DFT results

- gas-phase reaction BFCl2 → BFCl + Cl: ωB97M-V//PBE0-D3(BJ) (remark: not checked against measurements) bond-breaking enthalpy at 298 K 511.9 kJ mol⁻¹, Δ_rG (298 K, 1 bar) 469 kJ mol⁻¹, Δ_rG (500 K, 1 bar) 441 kJ mol⁻¹, Δ_rG (700 K, 1 bar) 412 kJ mol⁻¹
- freestanding (-111)-oriented monoclinic Hf0.5Zr0.5O2 (P21/c) thin film with a thickness of 5 cation layers, Hf and Zr in alternate planes, with 3 NH3 taken up on each face per 44 Å² cell: r2SCAN+rVV10 (remark: the same calculation in HSE06 missed its lab check; sensitive to the arrangement of H; the k-mesh can miss a band edge) ionization energy from the bulk VBM at the surface with the higher vacuum level 4.56 eV, bulk-based ionization potential (IP) of the surface with lower E_vac 4.54 eV
- Si2N2O in non-crystalline form, reaction Si-N + HBr → Si-Br + H-N of one molecule with one Si-N bond, at one 1.75 Å bond picked as typical, with the attacked Si bonded to 2 O and 2 N, and the leaving N to 3 Si at angles of 131° and 132° to the bond: transition-state theory on r2SCAN+rVV10 (remark: not checked against measurements; a learned potential made the glass; rough, as the saddle's unstable mode wasn't resolved; no tunnelling or back reaction) log₁₀(k_0/s⁻¹) at 25 °C, with the zero-point term absorbed into the prefactor k_0 11.9, intrinsic rate constant at 400 °C with the molecule in place at the bond (log10 of the value in s⁻¹) 1.0, log₁₀ of the pseudo-first-order rate constant per bond in s⁻¹, in equilibrium with gas at 1 bar and 400 °C -18.3, log₁₀(k_0/s⁻¹) at 400 °C, with the zero-point term absorbed into the prefactor k_0 12.3, intrinsic rate constant at 900 °C with the molecule in place at the bond (log10 of the value in s⁻¹) 5.9, log₁₀ of the pseudo-first-order rate constant per bond in s⁻¹, in equilibrium with gas at 1 bar and 900 °C -8.5
- the reaction cyclo[C(C(C)(CH2))CHCHC(CO)CHCH]* → cyclo[C(C(C)(CH2))CHCHCCHCH]* + CO* on Ru(10-11): harmonic transition-state theory on r2SCAN+rVV10//rev-vdW-DF2 (remark: the same calculation in rev-vdW-DF2 missed its lab check on barriers) log10 of the forward rate constant in s⁻¹ at 200 °C 2.4, log10 of the forward rate constant in s⁻¹ at 300 °C 4.6, log10 of the forward rate constant in s⁻¹ at 400 °C 6.1, base-10 logarithm of the per-site reverse rate constant in s⁻¹ at 300 °C and unit coverages 3.9